orthorhombic InAl2As3 (Imm2) by PW91 => calculated maximum gap around the Fermi energy 0.860 eV, calculated ε(lowest unoccupied) − ε(highest occupied) 0.860 eV
anatase-type zirconium oxide (110) (I4_1/amd), film thickness 5.7 Å by PET-OMat-S+D3(BJ) (machine-learned potential) => surface energy γ 1.60 J/m² [experimental value: ZrO2 (phase not stated): mean surface energy = 0.6 J/m²]
Co6Pd (C2/m), (100) surface, 4.2 Å film by GGA-PBE => net spin moment 1.64 μB/atom
In4Se3S (R3m) by PBE+D3(BJ) => formation energy per atom -0.50 eV per atom
monoclinic ordered Al0.375Ga0.625As (Cm) by HSE03 => calculated electronic band gap 1.68 eV
cubic Mg4SnSiO8 (F-43m) by r²SCAN => formation energy per atom -2.72 eV per atom
hexagonal LaRu3SiGe (P6_3/mmc) by r²SCAN => density of states N(E) averaged over approximately E_F ± 0.4 eV 0.815 states/eV per atom
trigonal Al3AsSb2 (11-20) (P3m1), film thickness 10.6 Å by LAK => valence band maximum below the vacuum level 5.15 eV
trigonal ordered In0.5Ga0.5S (P-3m1), two-dimensional crystal, 3L by PBE+D3 (remark: doubtful) => electron affinity χ 4.32 eV
tetragonal BaCu2Se2 (I4/mmm), neutral selenium vacancy defect (VSe), 25-atom supercell, referenced to the pure elements by PET-MAD-S 1.6+D3(BJ) (machine-learned potential) => formation energy E_f 3.19 eV
LiGaSSe (Pmn21), (100) surface, 3.9 Å film by HSE06@PBE => calculated min. direct gap 3.558 eV
cubic Ga8P7N (Fm-3m) by LDA (remark: doubtful: it includes the strain energy of another functional's geometry) => formation energy per atom 0.01 eV per atom
RuCu2Al6 (Cmmm), Pb substituting for Al (next to 2 Cu and 2 Ru), 8.33% Pb by GGA-PBEsol (remark: doubtful) => unit cell dimension b 17.60 Å
hexagonal WAl5 (P6_322) by r²SCAN => calculated electronic band gap 0.00 eV
InGa3Se4 (Cm), sheet, 2 layers by PBE+D3(BJ) (remark: doubtful) => electron affinity χ 4.16 eV
InAu2BiSb2 (R3m), (11-20) surface, 9.3 Å film by GGA-PBE => surface energy γ 0.38 J/m²
monoclinic Ni3Sn2Sb2 (C2/m) by GGA-PBE => a 12.30 Å, unit cell dimension b 4.079 Å, c 5.394 Å, volumetric mass density 8.362 g cm⁻³, average nearest-neighbor distance 2.615 Å, lattice parameter β (conventional cell) 105.3 deg
monoclinic PbMnCl2I2 (P2/m), two-dimensional crystal, 2L by r²SCAN => largest local magnetic moment (spin contribution) 4.522 μ_B
trigonal CoAgAl (11-20) (P3m1), film thickness 4.2 Å by GGA-PBEsol => vacuum work function 4.03 eV
NbW3 (Cmmm) by GGA-PBEsol (remark: without LO-TO splitting) => highest Γ-point phonon frequency 231 cm⁻¹
tetragonal InBi (indium bismuthide) (P4/nmm), (100) slab, film thickness 9.9 Å by GGA-PBE => surface energy γ 0.37 J/m²
monoclinic ordered CdAs0.5P1.5 (C2) by GGA-PBEsol (remark: doubtful) => hole eff. mass (directional harmonic avg.) 0.637 mₑ
tetragonal HfPd2 (I4/mmm), neutral palladium vacancy defect (VPd), +2.4% biaxial strain in the (001) plane, 27-atom supercell by revPBE => density of states N(E) averaged over approximately E_F ± 0.4 eV 0.545 states/eV per atom
inverse Heusler Mn2RuSi, neutral manganese vacancy defect (VMn) (next to 4 Mn and 4 Si), calculated in a cell of 32 atoms by SCAN (remark: doubtful) => density of states N(E) averaged over approximately E_F ± 0.4 eV 0.409 states/eV per atom, electron spin polarization in an energy window around E_F 89.99 %, net magnetic moment of the simulation cell (spin only) 15 μ_B, largest local magnetic moment (spin contribution) 3.317 μ_B